Computed values

r²SCAN+rVV10 gives Bi₂Rb₂Se₆U [C2/m, No. 12] a net moment of 0.00 μB per atom. r²SCAN+rVV10 predicts that C11H11BrO2S [P-1] has a quadrupole coupling size (Br) of 541 MHz and a highest NQR line (Br) of 271 MHz. r²SCAN+rVV10 gives Fr4O5At [I4] a net moment of 0.00 μB per atom. r2SCAN gives Pt₈Y [I4/mmm, No. 139] a field gradient Vzz (Y) of -0.50 ×10²¹ V/m² and a field gradient's asymmetry (Y) of 0.00.